| formula | space group | system | method | result |
|---|---|---|---|---|
| W₄Re₃ | I4mm | - | PET-OMat-S (machine-learned potential) | bulk modulus 302 GPa |
| Sb₂AsS₂(110) surface | C2/m | slab thickness = 11.0 Å | DFT-PBEsol | surface formation energy 0.57 J m-2 |
| Al₃N₂As(112̄0) surface | P3m1 | slab thickness = 4.9 Å | DFT-PBE | E_vac − E_VBM 4.52 eV |
| WMoS₂Se₂ | Cm | isolated sheet, 1-layer | DFT-r2SCAN | conduction band minimum below the vacuum level 3.86 eV |
| AuCuSn2 | Imm2 | - | PET-MAD-S 1.6 (machine-learned potential) | bulk modulus 82 GPa |
| BiSbTe₃ | - | neutral antisite Te on the Sb sublattice in a sheet, 20-site supercell | DFT-PBE | WF 4.78 eV |
| GeSc2Se2Te2 | Imm2 | (100) surface, 8.4 Å film | DFT-PBEsol | E_vac − E_VBM 4.55 eV |
| fcc Ir | Fm-3m | neutral O interstitial, 27-atom cell | DFT-PBEsol | D(E) averaged from about 0.4 eV below to about 0.4 eV above EF 0.957 states/eV per atom |